Simulation summary

* Mn2FeGe3 in Cmmm, (010) surface: DFT-r2SCAN surface energy 1.43 J m⁻²
* CsSnS3 in P-1, #2: DFT-HSE06 E_f -0.79 eV per atom
* PdTeCl2 in P-1, #2: r2SCAN+rVV10 magnetization M 0.00 μ_B/atom
* Si3As4 in P-43m, #215: derived from AMSET without the carriers' screening of phonons (r2SCAN's bands fitted to HSE06's, with spin-orbit coupling), and from the phonons' Boltzmann equation (r2SCAN+rVV10) maximum n-type thermoelectric figure of merit at 600 K (κL scaled from 300 K) 0.332